Relaxed structures from a DFT study of Co substituting for Si at the (114)[1-10] symmetric tilt grain boundary in C11b WSi2

They can include metastable forms and reference structures, such as a clean host or a free molecule. Learned potentials proposed many of the starting structures, and made any amorphous part.

A periodic cell (CoSi95W48), relaxed in r2SCAN with the first 24 atoms held:
144
Lattice="6.8128 -5.9878 0 6.8128 5.9878 0 0 0 24.0096" pbc="T T T"
Si 7.663 -3.423 0.211
Si 5.392 2.565 0.211
Si 9.934 2.565 0.211
W 2.41 -1.005 0.593
W 6.952 -1.005 0.593
W 11.494 -1.005 0.593
Si 2.732 1.498 1.086
Si 7.274 1.498 1.086
Si 11.815 1.498 1.086
Si 4.811 -1.777 1.706
Si 9.353 -1.777 1.706
Si 7.082 4.211 1.706
Si 1.899 0.114 22.129
Si 6.441 0.114 22.129
Si 10.982 0.114 22.129
Si 6.487 -2.533 22.416
Si 4.215 3.455 22.416
Si 8.757 3.455 22.416
W 6.388 -5.093 22.952
W 4.117 0.895 22.952
W 8.659 0.895 22.952
Si 4.546 -1.522 23.356
Si 9.088 -1.522 23.356
Si 6.817 4.466 23.356
W 7.185 -5.238 2.116
W 9.456 0.749 2.117
W 4.914 0.75 2.116
Si 7.089 -2.68 2.6
Si 4.819 3.308 2.601
Si 9.361 3.307 2.599
Si 2.594 -0.093 3.082
Si 7.136 -0.094 3.08
Si 11.678 -0.094 3.081
W 4.842 -3.518 3.575
W 9.385 -3.517 3.578
W 7.113 2.47 3.576
Si 4.848 -0.933 4.107
Si 9.39 -0.934 4.111
Si 7.12 5.056 4.108
Si 7.109 -4.369 4.556
Si 4.838 1.619 4.557
Si 9.38 1.617 4.559
W 2.573 -1.8 5.063
W 7.115 -1.799 5.066
W 4.841 4.188 5.068
Si 2.562 0.771 5.58
Si 7.103 0.764 5.572
Si 11.643 0.763 5.574
Si 7.103 3.34 6.049
Si 4.831 -2.649 6.05
Si 9.373 -2.646 6.057
W 0.286 -0.073 6.537
W 4.827 -0.074 6.54
W 9.365 -0.075 6.552
Si 7.095 -3.49 7.071
Si 4.819 2.508 7.074
Si 9.365 2.498 7.07
Si 2.548 -0.915 7.538
Si 7.083 -0.924 7.547
Si 11.63 -0.911 7.555
W 2.545 1.645 8.05
W 7.08 1.635 8.036
W 11.63 1.634 8.038
Si 4.808 -1.758 8.54
Si 7.077 4.234 8.528
Si 9.343 -1.773 8.566
Si 7.09 -5.208 8.994
Si 4.81 0.789 8.98
Si 9.357 0.767 9.007
W 7.041 -2.645 9.504
W 9.332 3.347 9.478
W 4.783 3.369 9.497
Si 2.559 -0.099 10.067
Si 7.059 -0.112 10.081
Si 11.585 -0.132 10.145
Si 4.811 -3.466 10.421
Si 7.09 2.551 10.417
Si 9.307 -3.403 10.545
W 4.83 -0.856 10.968
W 9.296 -0.881 11.043
W 7.166 5.117 10.96
Si 4.57 1.587 11.337
Si 6.817 -4.427 11.379
Si 9.082 1.569 11.354
Si 3.73 -2.613 12.288
Si 5.993 3.434 12.29
Co 8.07 -2.873 12.383
W 2.352 0.81 12.512
W 6.752 1.024 12.556
W 11.225 0.966 12.594
Si 6.506 -1.437 12.893
Si 1.834 -1.586 13.092
Si 10.879 -1.561 13.075
Si 6.57 -4.197 13.684
Si 4.357 1.741 13.706
Si 8.87 1.764 13.73
W 4.245 -0.799 14.096
W 8.788 -0.729 14.118
W 6.489 5.235 14.126
Si 8.887 -3.325 14.493
Si 4.331 -3.333 14.602
Si 6.587 2.665 14.607
Si 1.995 0.086 15.037
Si 6.537 0.067 15.056
Si 11.062 0.071 15.079
W 6.544 -2.467 15.571
W 4.276 3.483 15.575
W 8.816 3.511 15.589
Si 6.539 -5.055 16.088
Si 4.255 0.909 16.1
Si 8.802 0.923 16.101
Si 8.803 -1.633 16.525
Si 4.273 -1.644 16.556
Si 6.538 4.362 16.551
W 8.792 -4.194 17.035
W 6.517 1.794 17.059
W 11.064 1.789 17.064
Si 1.976 -0.765 17.558
Si 6.523 -0.772 17.556
Si 11.06 -0.774 17.563
Si 6.518 -3.337 18.026
Si 4.245 2.643 18.038
Si 8.786 2.645 18.044
W 4.238 0.071 18.529
W 8.783 0.072 18.533
W 13.321 0.073 18.533
Si 4.232 -2.501 19.06
Si 8.774 -2.5 19.053
Si 6.502 3.489 19.059
Si 1.962 0.916 19.532
Si 6.506 0.913 19.539
Si 11.046 0.913 19.543
W 1.951 -1.635 20.032
W 6.493 -1.637 20.029
W 11.033 -1.639 20.03
Si 6.504 -4.227 20.517
Si 4.233 1.758 20.518
Si 8.775 1.759 20.52
Si 4.198 -0.771 20.978
Si 8.738 -0.771 20.978
Si 6.47 5.218 20.977
W 4.248 -3.349 21.498
W 8.79 -3.349 21.494
W 6.518 2.638 21.498

A periodic cell (CoSi95W48, net moment 1.5 μB), relaxed in r2SCAN with the first 24 atoms held:
144
Lattice="6.8128 -5.9878 0 6.8128 5.9878 0 0 0 24.0096" pbc="T T T"
Si 7.663 -3.423 0.211
Si 5.392 2.565 0.211
Si 9.934 2.565 0.211
W 2.41 -1.005 0.593
W 6.952 -1.005 0.593
W 11.494 -1.005 0.593
Si 2.732 1.498 1.086
Si 7.274 1.498 1.086
Si 11.815 1.498 1.086
Si 4.811 -1.777 1.706
Si 9.353 -1.777 1.706
Si 7.082 4.211 1.706
Si 1.899 0.114 22.129
Si 6.441 0.114 22.129
Si 10.982 0.114 22.129
Si 6.487 -2.533 22.416
Si 4.215 3.455 22.416
Si 8.757 3.455 22.416
W 6.388 -5.093 22.952
W 4.117 0.895 22.952
W 8.659 0.895 22.952
Si 4.546 -1.522 23.356
Si 9.088 -1.522 23.356
Si 6.817 4.466 23.356
W 7.211 -5.237 2.113
W 4.941 0.751 2.113
W 9.482 0.751 2.112
Si 7.11 -2.68 2.597
Si 4.84 3.309 2.599
Si 9.382 3.308 2.598
Si 2.624 -0.098 3.076
Si 7.167 -0.095 3.078
Si 11.709 -0.095 3.079
W 4.876 -3.52 3.569
W 9.42 -3.522 3.565
W 7.148 2.468 3.568
Si 4.893 -0.936 4.104
Si 9.435 -0.934 4.104
Si 7.164 5.057 4.111
Si 7.154 -4.37 4.554
Si 4.884 1.617 4.552
Si 9.425 1.616 4.553
W 2.624 -1.804 5.062
W 7.166 -1.802 5.057
W 4.896 4.187 5.062
Si 2.618 0.758 5.559
Si 7.161 0.76 5.569
Si 11.705 0.763 5.573
Si 9.435 -2.652 6.041
Si 7.165 3.335 6.048
Si 4.895 -2.651 6.052
W 0.355 -0.077 6.537
W 4.891 -0.078 6.536
W 9.437 -0.078 6.531
Si 7.167 -3.499 7.059
Si 4.896 2.497 7.058
Si 9.44 2.484 7.065
Si 2.62 -0.93 7.539
Si 7.162 -0.922 7.549
Si 11.716 -0.906 7.556
W 2.63 1.622 8.01
W 7.168 1.635 8.034
W 11.711 1.638 8.035
Si 4.891 -1.774 8.541
Si 9.428 -1.763 8.514
Si 7.167 4.234 8.52
Si 9.48 0.746 8.99
Si 4.911 0.776 8.976
Si 7.159 -5.162 9.082
W 7.158 -2.611 9.463
W 9.423 3.318 9.511
W 4.862 3.354 9.488
Si 2.633 -0.111 10.058
Si 7.172 -0.131 10.134
Si 11.774 -0.066 10.234
Si 9.419 -3.498 10.369
Si 7.146 2.542 10.408
Si 5.002 -3.479 10.454
W 7.297 5.054 10.939
W 4.922 -0.868 10.986
W 9.515 -0.948 10.958
Si 9.021 1.447 11.336
Si 4.574 1.572 11.326
Co 6.655 -4.554 11.543
Si 8.085 -2.721 12.088
Si 3.596 -2.615 12.131
Si 5.977 3.444 12.21
W 2.253 0.906 12.494
W 6.623 1.026 12.634
W 11.037 0.969 12.701
Si 1.811 -1.543 13.124
Si 6.354 -1.472 13.089
Si 10.882 -1.532 13.105
Si 6.425 -4.197 13.694
Si 4.282 1.774 13.693
Si 8.78 1.765 13.713
W 4.153 -0.756 14.114
W 8.662 -0.79 14.094
W 6.415 5.247 14.091
Si 8.766 -3.336 14.547
Si 4.206 -3.316 14.605
Si 6.506 2.685 14.614
Si 1.918 0.105 15.053
Si 6.458 0.093 15.09
Si 10.988 0.088 15.094
W 6.473 -2.482 15.564
W 4.2 3.507 15.571
W 8.739 3.518 15.593
Si 6.46 -5.05 16.092
Si 4.19 0.928 16.1
Si 8.729 0.928 16.102
Si 8.735 -1.63 16.536
Si 6.465 4.371 16.547
Si 4.2 -1.627 16.558
W 8.73 -4.189 17.052
W 6.461 1.798 17.07
W 10.996 1.794 17.079
Si 1.921 -0.761 17.563
Si 6.464 -0.768 17.567
Si 11.003 -0.769 17.569
Si 6.462 -3.341 18.042
Si 4.192 2.648 18.044
Si 8.734 2.65 18.052
W 4.194 0.077 18.535
W 8.733 0.072 18.532
W 13.275 0.077 18.532
Si 4.191 -2.496 19.066
Si 8.734 -2.497 19.059
Si 6.463 3.493 19.064
Si 1.925 0.918 19.54
Si 6.468 0.916 19.547
Si 11.008 0.916 19.547
W 1.92 -1.632 20.034
W 6.463 -1.634 20.031
W 11.003 -1.634 20.033
Si 6.479 -4.226 20.521
Si 4.207 1.761 20.521
Si 8.749 1.761 20.522
Si 4.176 -0.77 20.982
Si 8.718 -0.771 20.981
Si 6.447 5.219 20.98
W 4.231 -3.349 21.503
W 8.773 -3.348 21.5
W 6.502 2.639 21.502

A periodic cell (CoSi95W48, net moment 1.2 μB), relaxed in r2SCAN with the first 24 atoms held:
144
Lattice="6.8128 -5.9878 0 6.8128 5.9878 0 0 0 24.0096" pbc="T T T"
Si 7.663 -3.423 0.211
Si 5.392 2.565 0.211
Si 9.934 2.565 0.211
W 2.41 -1.005 0.593
W 6.952 -1.005 0.593
W 11.494 -1.005 0.593
Si 2.732 1.498 1.086
Si 7.274 1.498 1.086
Si 11.815 1.498 1.086
Si 4.811 -1.777 1.706
Si 9.353 -1.777 1.706
Si 7.082 4.211 1.706
Si 1.899 0.114 22.129
Si 6.441 0.114 22.129
Si 10.982 0.114 22.129
Si 6.487 -2.533 22.416
Si 4.215 3.455 22.416
Si 8.757 3.455 22.416
W 6.388 -5.093 22.952
W 4.117 0.895 22.952
W 8.659 0.895 22.952
Si 4.546 -1.522 23.356
Si 9.088 -1.522 23.356
Si 6.817 4.466 23.356
W 7.198 -5.243 2.114
W 4.928 0.745 2.115
W 9.469 0.745 2.115
Si 7.1 -2.686 2.598
Si 4.829 3.302 2.598
Si 9.371 3.301 2.597
Si 2.609 -0.103 3.077
Si 7.151 -0.103 3.078
Si 11.693 -0.103 3.078
W 4.859 -3.528 3.572
W 9.402 -3.528 3.571
W 7.131 2.46 3.571
Si 4.871 -0.946 4.105
Si 9.412 -0.945 4.106
Si 7.141 5.044 4.106
Si 7.131 -4.382 4.553
Si 4.861 1.606 4.553
Si 9.402 1.605 4.554
W 2.598 -1.816 5.061
W 7.14 -1.815 5.061
W 4.869 4.173 5.062
Si 2.59 0.747 5.564
Si 7.131 0.746 5.568
Si 11.673 0.748 5.571
Si 4.861 -2.667 6.049
Si 9.403 -2.666 6.046
Si 7.133 3.321 6.045
W 0.319 -0.095 6.535
W 4.86 -0.095 6.536
W 9.4 -0.095 6.538
Si 7.129 -3.512 7.065
Si 4.858 2.482 7.064
Si 9.401 2.477 7.066
Si 2.584 -0.941 7.537
Si 7.124 -0.946 7.546
Si 11.669 -0.934 7.547
W 2.586 1.608 8.022
W 7.124 1.609 8.03
W 11.667 1.61 8.034
Si 4.847 -1.786 8.537
Si 9.382 -1.787 8.534
Si 7.12 4.207 8.524
Si 7.127 -5.225 9.005
Si 9.406 0.746 8.989
Si 4.859 0.757 8.979
W 7.098 -2.674 9.488
W 4.828 3.333 9.491
W 9.375 3.319 9.49
Si 7.117 -0.151 10.09
Si 2.589 -0.14 10.074
Si 11.659 -0.14 10.124
Si 4.879 -3.48 10.434
Si 9.39 -3.495 10.41
Si 7.128 2.51 10.412
W 7.189 5.069 10.949
W 4.888 -0.888 10.979
W 9.41 -0.917 10.987
Si 9.103 1.521 11.36
Si 4.602 1.556 11.355
Si 6.795 -4.514 11.469
Si 8.252 -2.697 12.296
Si 3.707 -2.613 12.262
Si 6.008 3.379 12.274
W 2.343 0.899 12.494
W 6.772 0.949 12.563
W 11.241 0.952 12.582
Si 6.313 -1.58 13.111
Si 1.818 -1.536 13.084
Si 10.898 -1.541 13.077
Co 6.718 -3.908 13.579
Si 4.318 1.785 13.721
Si 8.875 1.77 13.726
W 4.158 -0.754 14.114
W 8.729 -0.755 14.114
W 6.426 5.248 14.08
Si 4.42 -3.353 14.562
Si 8.779 -3.366 14.613
Si 6.567 2.682 14.603
Si 1.911 0.108 15.029
Si 6.5 0.094 15.081
Si 11.048 0.105 15.062
W 4.241 3.513 15.567
W 8.786 3.518 15.575
W 6.507 -2.407 15.655
Si 6.5 -4.963 15.964
Si 4.217 0.929 16.111
Si 8.775 0.938 16.107
Si 6.508 4.4 16.527
Si 4.221 -1.623 16.56
Si 8.778 -1.609 16.55
W 8.765 -4.183 17.065
W 6.49 1.82 17.058
W 11.027 1.807 17.06
Si 6.491 -0.75 17.578
Si 11.042 -0.75 17.557
Si 1.943 -0.748 17.553
Si 6.488 -3.33 18.049
Si 4.218 2.662 18.043
Si 8.762 2.664 18.041
W 4.212 0.088 18.542
W 8.764 0.088 18.542
W 13.301 0.091 18.521
Si 4.213 -2.487 19.061
Si 8.752 -2.486 19.062
Si 6.484 3.505 19.054
Si 1.942 0.922 19.544
Si 6.486 0.926 19.545
Si 11.031 0.926 19.539
W 1.936 -1.627 20.033
W 6.477 -1.627 20.046
W 11.02 -1.626 20.032
Si 6.49 -4.221 20.517
Si 4.22 1.768 20.519
Si 8.763 1.767 20.52
Si 4.186 -0.765 20.982
Si 8.73 -0.764 20.981
Si 6.46 5.229 20.968
W 4.239 -3.345 21.504
W 8.782 -3.345 21.504
W 6.511 2.645 21.501

A periodic cell (CoSi95W48, net moment 1.8 μB), relaxed in r2SCAN with the first 24 atoms held:
144
Lattice="6.8128 -5.9878 0 6.8128 5.9878 0 0 0 24.0096" pbc="T T T"
Si 7.663 -3.423 0.211
Si 5.392 2.565 0.211
Si 9.934 2.565 0.211
W 2.41 -1.005 0.593
W 6.952 -1.005 0.593
W 11.494 -1.005 0.593
Si 2.732 1.498 1.086
Si 7.274 1.498 1.086
Si 11.815 1.498 1.086
Si 4.811 -1.777 1.706
Si 9.353 -1.777 1.706
Si 7.082 4.211 1.706
Si 1.899 0.114 22.129
Si 6.441 0.114 22.129
Si 10.982 0.114 22.129
Si 6.487 -2.533 22.416
Si 4.215 3.455 22.416
Si 8.757 3.455 22.416
W 6.388 -5.093 22.952
W 4.117 0.895 22.952
W 8.659 0.895 22.952
Si 4.546 -1.522 23.356
Si 9.088 -1.522 23.356
Si 6.817 4.466 23.356
W 7.213 -5.237 2.109
W 4.942 0.75 2.109
W 9.484 0.751 2.112
Si 7.111 -2.68 2.596
Si 4.841 3.308 2.597
Si 9.383 3.308 2.598
Si 2.627 -0.097 3.076
Si 7.17 -0.096 3.077
Si 11.711 -0.096 3.077
W 4.879 -3.521 3.565
W 9.421 -3.522 3.561
W 7.152 2.466 3.565
Si 4.895 -0.934 4.102
Si 9.439 -0.936 4.103
Si 7.168 5.053 4.102
Si 7.158 -4.371 4.549
Si 4.886 1.617 4.549
Si 9.428 1.613 4.555
W 2.628 -1.805 5.058
W 7.17 -1.803 5.056
W 4.901 4.187 5.056
Si 2.622 0.761 5.562
Si 7.168 0.759 5.565
Si 11.707 0.76 5.567
Si 4.896 -2.652 6.043
Si 7.17 3.335 6.044
Si 9.44 -2.65 6.051
W 0.353 -0.08 6.528
W 4.903 -0.081 6.524
W 9.44 -0.087 6.534
Si 7.172 -3.491 7.054
Si 4.898 2.494 7.052
Si 9.446 2.491 7.062
Si 2.628 -0.918 7.549
Si 7.177 -0.923 7.549
Si 11.705 -0.922 7.547
W 2.639 1.614 7.975
W 7.181 1.628 8.022
W 11.715 1.637 8.026
Si 4.88 -1.757 8.518
Si 7.163 4.226 8.514
Si 9.439 -1.823 8.595
Si 7.234 -5.207 8.982
Si 9.47 0.75 8.975
Si 4.912 0.791 8.98
W 7.105 -2.643 9.481
W 9.397 3.347 9.506
W 4.901 3.371 9.486
Si 7.211 -0.119 10.135
Si 11.754 -0.095 10.114
Si 2.665 -0.049 10.18
Co 9.322 -3.557 10.445
Si 4.874 -3.464 10.414
Si 7.138 2.519 10.4
W 4.994 -0.899 10.958
W 9.574 -0.884 10.958
W 7.254 5.074 10.96
Si 6.829 -4.477 11.317
Si 4.37 1.541 11.283
Si 9.047 1.493 11.339
Si 3.678 -2.574 12.193
Si 8.286 -2.598 12.164
Si 5.889 3.418 12.154
W 6.56 1.012 12.611
W 11.168 0.99 12.62
W 2.025 0.951 12.705
Si 1.798 -1.537 13.111
Si 6.384 -1.523 13.08
Si 10.894 -1.507 13.132
Si 6.53 -4.208 13.687
Si 4.236 1.752 13.7
Si 8.759 1.766 13.696
W 4.142 -0.768 14.113
W 8.684 -0.758 14.1
W 6.405 5.233 14.108
Si 4.222 -3.318 14.601
Si 8.756 -3.32 14.61
Si 6.478 2.679 14.594
Si 1.915 0.084 15.107
Si 6.447 0.091 15.073
Si 10.997 0.096 15.089
W 6.463 -2.474 15.575
W 4.189 3.512 15.585
W 8.733 3.506 15.58
Si 6.457 -5.052 16.104
Si 4.184 0.933 16.105
Si 8.724 0.932 16.102
Si 8.731 -1.623 16.55
Si 4.19 -1.624 16.552
Si 6.46 4.366 16.551
W 8.727 -4.195 17.085
W 6.455 1.796 17.07
W 10.997 1.796 17.071
Si 1.916 -0.769 17.574
Si 6.459 -0.765 17.566
Si 11.001 -0.767 17.57
Si 6.46 -3.339 18.048
Si 8.729 2.647 18.049
Si 4.189 2.648 18.051
W 4.189 0.073 18.539
W 8.73 0.075 18.536
W 13.271 0.074 18.538
Si 4.189 -2.496 19.066
Si 8.731 -2.496 19.067
Si 6.46 3.491 19.065
Si 1.923 0.917 19.55
Si 6.464 0.917 19.546
Si 11.006 0.916 19.547
W 1.918 -1.635 20.036
W 6.46 -1.634 20.035
W 11.002 -1.634 20.036
Si 6.476 -4.227 20.523
Si 4.206 1.761 20.523
Si 8.747 1.761 20.522
Si 4.175 -0.771 20.983
Si 8.717 -0.77 20.982
Si 6.445 5.217 20.983
W 4.23 -3.349 21.504
W 8.772 -3.349 21.505
W 6.501 2.638 21.504

A periodic cell (CoSi95W48, net moment 0.8 μB), relaxed in r2SCAN with the first 24 atoms held:
144
Lattice="6.8128 -5.9878 0 6.8128 5.9878 0 0 0 24.0096" pbc="T T T"
Si 7.663 -3.423 0.211
Si 5.392 2.565 0.211
Si 9.934 2.565 0.211
W 2.41 -1.005 0.593
W 6.952 -1.005 0.593
W 11.494 -1.005 0.593
Si 2.732 1.498 1.086
Si 7.274 1.498 1.086
Si 11.815 1.498 1.086
Si 4.811 -1.777 1.706
Si 9.353 -1.777 1.706
Si 7.082 4.211 1.706
Si 1.899 0.114 22.129
Si 6.441 0.114 22.129
Si 10.982 0.114 22.129
Si 6.487 -2.533 22.416
Si 4.215 3.455 22.416
Si 8.757 3.455 22.416
W 6.388 -5.093 22.952
W 4.117 0.895 22.952
W 8.659 0.895 22.952
Si 4.546 -1.522 23.356
Si 9.088 -1.522 23.356
Si 6.817 4.466 23.356
W 7.189 -5.237 2.107
W 9.462 0.75 2.107
W 4.92 0.751 2.107
Si 7.092 -2.68 2.593
Si 4.822 3.309 2.595
Si 9.364 3.308 2.59
Si 2.599 -0.093 3.072
Si 7.141 -0.096 3.071
Si 11.682 -0.094 3.075
W 4.847 -3.519 3.566
W 9.389 -3.517 3.568
W 7.119 2.469 3.563
Si 4.855 -0.932 4.094
Si 9.397 -0.933 4.101
Si 7.126 5.056 4.097
Si 7.115 -4.369 4.545
Si 4.845 1.621 4.545
Si 9.388 1.617 4.543
W 2.58 -1.8 5.042
W 7.123 -1.801 5.051
W 4.849 4.192 5.056
Si 2.571 0.769 5.56
Si 7.113 0.763 5.551
Si 11.652 0.766 5.566
Si 4.84 -2.649 6.036
Si 9.381 -2.646 6.044
Si 7.112 3.342 6.032
W 0.293 -0.071 6.52
W 4.84 -0.073 6.514
W 9.378 -0.075 6.534
Si 9.377 2.497 7.032
Si 7.099 -3.488 7.056
Si 4.833 2.509 7.058
Si 2.56 -0.909 7.513
Si 7.1 -0.92 7.527
Si 11.636 -0.912 7.548
W 2.561 1.645 8.027
W 7.094 1.635 8.001
W 11.638 1.626 8.033
Si 4.812 -1.762 8.498
Si 9.341 -1.76 8.544
Si 7.085 4.232 8.508
Si 7.111 -5.224 8.963
Si 4.838 0.788 8.958
Si 9.363 0.78 8.982
W 9.337 3.345 9.398
W 7.047 -2.655 9.463
W 4.793 3.369 9.501
Si 2.599 -0.113 10.073
Si 7.07 -0.109 10.061
Si 11.626 -0.116 10.146
Si 4.681 -3.425 10.438
Si 9.33 -3.426 10.442
Si 7.125 2.519 10.376
W 4.87 -0.862 10.903
W 9.348 -0.854 11.024
W 7.236 5.075 10.961
Si 6.789 -4.482 11.294
Si 4.537 1.569 11.361
Si 9.151 1.677 11.359
Si 6.012 3.394 12.241
Si 8.201 -2.6 12.356
W 6.815 1.006 12.505
Si 4.824 -2.586 12.621
W 2.164 0.992 12.588
W 11.215 0.969 12.631
Si 1.988 -1.536 13.008
Co 6.559 -1.356 13.035
Si 10.942 -1.538 13.093
Si 6.607 -4.167 13.697
Si 4.347 1.694 13.736
Si 8.904 1.809 13.679
W 8.841 -0.723 14.146
W 6.499 5.231 14.101
W 4.173 -0.8 14.173
Si 8.865 -3.322 14.634
Si 6.588 2.653 14.578
Si 4.235 -3.367 14.73
Si 6.517 0.024 14.988
Si 1.958 0.079 15.077
Si 11.1 0.066 15.113
W 6.543 -2.507 15.618
W 4.278 3.497 15.584
W 8.794 3.505 15.575
Si 6.527 -5.055 16.107
Si 4.257 0.905 16.111
Si 8.777 0.922 16.103
Si 6.522 4.356 16.55
Si 4.252 -1.629 16.584
Si 8.8 -1.628 16.561
W 8.785 -4.201 17.083
W 6.513 1.786 17.053
W 11.056 1.786 17.105
Si 1.964 -0.772 17.574
Si 6.515 -0.769 17.555
Si 11.054 -0.777 17.576
Si 4.238 2.64 18.046
Si 8.774 2.642 18.048
Si 6.511 -3.341 18.064
W 4.233 0.068 18.546
W 8.775 0.071 18.545
W 13.315 0.068 18.541
Si 4.226 -2.503 19.08
Si 8.769 -2.502 19.07
Si 6.497 3.483 19.061
Si 6.499 0.914 19.54
Si 1.956 0.911 19.552
Si 11.039 0.906 19.564
W 1.944 -1.638 20.038
W 6.488 -1.636 20.041
W 11.032 -1.641 20.038
Si 6.5 -4.23 20.526
Si 4.23 1.757 20.524
Si 8.769 1.758 20.524
Si 4.194 -0.772 20.986
Si 8.735 -0.771 20.984
Si 6.465 5.215 20.984
W 4.245 -3.352 21.51
W 8.788 -3.352 21.505
W 6.516 2.638 21.5

A periodic cell (CoSi95W48, net moment 1.7 μB), relaxed in r2SCAN with the first 24 atoms held:
144
Lattice="6.8128 -5.9878 0 6.8128 5.9878 0 0 0 24.0096" pbc="T T T"
Si 7.663 -3.423 0.211
Si 5.392 2.565 0.211
Si 9.934 2.565 0.211
W 2.41 -1.005 0.593
W 6.952 -1.005 0.593
W 11.494 -1.005 0.593
Si 2.732 1.498 1.086
Si 7.274 1.498 1.086
Si 11.815 1.498 1.086
Si 4.811 -1.777 1.706
Si 9.353 -1.777 1.706
Si 7.082 4.211 1.706
Si 1.899 0.114 22.129
Si 6.441 0.114 22.129
Si 10.982 0.114 22.129
Si 6.487 -2.533 22.416
Si 4.215 3.455 22.416
Si 8.757 3.455 22.416
W 6.388 -5.093 22.952
W 4.117 0.895 22.952
W 8.659 0.895 22.952
Si 4.546 -1.522 23.356
Si 9.088 -1.522 23.356
Si 6.817 4.466 23.356
W 7.199 -5.239 2.112
W 4.929 0.749 2.112
W 9.47 0.749 2.113
Si 7.1 -2.682 2.596
Si 4.83 3.307 2.597
Si 9.372 3.305 2.596
Si 2.611 -0.098 3.076
Si 7.153 -0.098 3.076
Si 11.695 -0.097 3.077
W 4.861 -3.522 3.57
W 9.404 -3.522 3.569
W 7.133 2.466 3.57
Si 4.872 -0.937 4.104
Si 9.414 -0.937 4.104
Si 7.144 5.05 4.102
Si 7.133 -4.374 4.55
Si 4.863 1.614 4.551
Si 9.405 1.613 4.552
W 2.601 -1.806 5.058
W 7.141 -1.806 5.055
W 4.872 4.183 5.059
Si 2.592 0.76 5.563
Si 7.134 0.758 5.566
Si 11.676 0.758 5.567
Si 4.864 -2.655 6.045
Si 9.406 -2.652 6.043
Si 7.135 3.333 6.044
W 0.321 -0.084 6.53
W 4.864 -0.082 6.534
W 9.407 -0.081 6.535
Si 7.129 -3.493 7.057
Si 4.862 2.494 7.062
Si 9.405 2.491 7.064
Si 2.587 -0.927 7.531
Si 7.129 -0.926 7.537
Si 11.671 -0.923 7.545
W 2.588 1.624 8.012
W 7.13 1.624 8.027
W 11.669 1.626 8.033
Si 4.849 -1.763 8.532
Si 9.389 -1.768 8.533
Si 7.121 4.22 8.527
Si 7.131 -5.218 8.98
Si 4.861 0.781 8.986
Si 9.409 0.764 8.988
W 7.105 -2.647 9.46
W 4.832 3.346 9.491
W 9.381 3.34 9.488
Si 2.585 -0.123 10.045
Si 7.128 -0.132 10.087
Si 11.663 -0.128 10.116
Si 4.883 -3.462 10.421
Si 9.377 -3.455 10.42
Si 7.139 2.531 10.414
W 4.89 -0.862 10.978
W 9.428 -0.892 10.995
W 7.175 5.103 10.955
Si 6.883 -4.407 11.383
Si 9.134 1.548 11.361
Si 4.593 1.579 11.389
Si 3.718 -2.603 12.254
Si 5.995 3.387 12.274
Si 8.367 -2.679 12.433
W 2.322 0.867 12.429
W 6.815 0.966 12.53
W 11.333 0.97 12.568
Si 1.814 -1.539 13.094
Si 6.402 -1.514 13.056
Si 10.882 -1.529 13.103
Si 8.871 1.794 13.723
Si 6.718 -4.21 13.765
Si 4.174 1.806 13.768
W 4.175 -0.77 14.103
W 8.714 -0.708 14.116
W 6.424 5.212 14.123
Co 8.83 -3.364 14.55
Si 4.312 -3.325 14.603
Si 6.547 2.652 14.597
Si 1.942 0.183 15.001
Si 6.478 0.092 15.066
Si 11.035 0.09 15.087
W 6.48 -2.456 15.592
W 4.274 3.517 15.603
W 8.787 3.514 15.575
Si 6.504 -5.045 16.112
Si 4.195 0.941 16.107
Si 8.762 0.927 16.112
Si 8.77 -1.671 16.494
Si 4.224 -1.621 16.556
Si 6.51 4.368 16.557
W 8.751 -4.205 17.102
W 6.487 1.801 17.062
W 11.026 1.799 17.069
Si 1.948 -0.759 17.554
Si 6.494 -0.763 17.56
Si 11.028 -0.766 17.569
Si 6.49 -3.331 18.047
Si 4.212 2.655 18.048
Si 8.756 2.652 18.045
W 4.216 0.076 18.541
W 8.756 0.072 18.534
W 13.295 0.075 18.544
Si 4.209 -2.493 19.062
Si 8.752 -2.493 19.058
Si 6.48 3.493 19.063
Si 1.942 0.919 19.543
Si 6.485 0.917 19.544
Si 11.025 0.918 19.545
W 1.934 -1.634 20.035
W 6.476 -1.632 20.036
W 11.017 -1.633 20.04
Si 6.489 -4.226 20.521
Si 4.218 1.762 20.521
Si 8.76 1.76 20.518
Si 4.185 -0.769 20.981
Si 8.728 -0.769 20.98
Si 6.458 5.219 20.982
W 4.238 -3.348 21.505
W 8.78 -3.348 21.508
W 6.51 2.639 21.504
